First-principles data

Crystal	Space group	System	Method	Computed minimum vertical band gap [eV]
orthorhombic BaCaH$_{4}$	Pmn2$_{1}$	fixed SrCaH$_{4}$ cell	HSE06 hybrid DFT	3.845